DFT results

We ran r2SCAN on the (213) face of WPd3 (space group I4/mmm) and found that its work function φ is 4.83 eV.

We ran r2SCAN on Ba4CoO6 (space group R-3c) and found that its ΔEf is -2.35 eV atom⁻¹.